Simulation summary

| crystal | space group | system | functional | remark | result |
|---|---|---|---|---|---|
| AgCo4Ni3 | C2/m | - | SOGGA | doubtful: it includes the strain energy of another functional's geometry | heat of formation 0.19 eV/atom |
| Mo2WCo5Ni4 | #25 | - | MS2 | - | mean density of states in a window of roughly ±0.4 eV centred on E_F 1.176 states/eV per atom |
| tetrafluorobenzene (C6H2F4) | #14 | under 4 GPa | r2SCAN+D3(BJ) | - | longest center-to-vertex distance in the F coordination polyhedron 1.340 Å; ΔV/V -16.38 % |
| monoclinic AgCNS | - | - | CAM-B3LYP | - | computed direct band gap 6.825 eV |